DFT results

| Compound | Symmetry | System | Functional | Change in volume [%] |
|---|---|---|---|---|
| tetragonal O3PbTi | - | at a pressure of 8 GPa | GGA-PBE | -13.35 |
| CNNbZr | No. 123 | at a pressure of 12 GPa | GGA-PBEsol | -3.748 |